Computed values

crystal, space group, method, remark, ΔE_mix vs. P-6m2 Ca4Sb2Se and P-6m2 Ca4As2Se [meV atom⁻¹]
Ca4SbAsSe, No. 156, PW91, doubtful: it includes the strain energy of another functional's geometry, -0.186